{"formula": "monoclinic GaAl7N8 (gallium aluminum nitride)", "sg": "Cm", "case": "point defect Ni_Al, chemically ordered alloy, 2a site, 4 N neighbors, mean bond length 1.90 Å", "xc": "r2SCAN", "local moment on the Ni atom (charge +1, in its PAW sphere) [μB]": 1.35, "local moment on the Ni atom (charge 0, in its PAW sphere) [μB]": 1.79, "local moment on the Ni atom (charge -1, in its PAW sphere) [μB]": 1.57, "local moment on the Ni atom (charge -2, in its PAW sphere) [μB]": 0.94}